DFT results

1. orthorhombic YVO2(SeO3)2 (Aem2), (110) facet, terminated by O over O and O, from the bulk band edges: HSE ionization energy 8.30 eV
2. InGeTe2 (R-3m), (0001) surface, ending in half a plane of In over Te: r2SCAN+rVV10 tensile surface stress averaged over directions 0.5 N/m
3. Sr2TiO3F2 (P4/nmm), O on F's site, site 2c at 0.25 0.25 0.56: r2SCAN with HSE06 band edges (remark: further charges may be stable) transition level above valence band (0/-1) 0.93 eV, transition level below conduction band (0/-1) 3.03 eV
4. trigonal LaInTeO6 (P-31c), (10-10) facet, terminated by In (out of InTeO2) over 2 O, TeO2 (out of InTeO2) and 2 O, from the bulk band edges: HSE ionization energy 7.21 eV
5. wurtzite GaN, interstitial Zr diffusion, net charge +4: CCSD(T) embedded in RPA+ (remark: In r2SCAN a form with the displaced host atom further from the guest, or the host further rearranged, lies up to 0.2 eV below the lowest compact form; this method missed its lab check) migration barrier (within the (0 0 1) plane) 1.58 eV
6. rhombohedral Sc4Pd2CuGa (R-3m), (10-11) facet, terminated by half a plane of Cu over Sc: r²SCAN outer atoms move out from slab middle (Cu) -0.31 Å
7. Ba2GaNbO6 (Fm-3m), Dy on Ba's site: HSE (remark: further charges may be stable; 4f levels left out) transition level above valence band (+1/0) 4.08 eV, transition level below conduction band (+1/0) 0.73 eV
8. C22H14 (P21), H vacancy, site 2a at 0.28 0.11 0.93, in equilibrium with the phases into which the crystal would decompose: r2SCAN+rVV10 with HSE06 band edges formation energy with Fermi level at valence band top (charge 0) 2.29 eV, formation energy with Fermi level at valence band top (charge -1) 4.77 eV
9. monoclinic CaP2O6 (Cc), Y dopant on a Ca site (Y_Ca), Wyckoff position 4a at (0.24, 0.31, 0.52), chemical potentials most favourable to the defect: r2SCAN with HSE06 band edges (remark: further charges may be stable) formation energy with Fermi level in mid gap 0.79 eV
10. BaTeS3 (Pnma), F on S's site, site 8d at 0.12 0.51 0.84: r2SCAN+rVV10 with HSE06 band edges transition level above valence band (+1/-1) 1.25 eV, transition level below conduction band (+1/-1) 1.43 eV
11. monoclinic YCuTeS (P21/c), H in an interstitial position (H_i), under the most favorable growth conditions for the defect: r2SCAN with HSE06 band edges formation energy with Fermi level at valence band top (charge +1) 1.33 eV, formation energy with Fermi level at valence band top (charge 0) 1.80 eV, formation energy with Fermi level at valence band top (charge -1) 2.40 eV
12. beta-Si3N4 (P63/m), S on N's site, site 2c at 1/3 2/3 0.25: r2SCAN with HSE06 band edges transition level above valence band (+1/-1) 3.95 eV, transition level below conduction band (+1/-1) 1.82 eV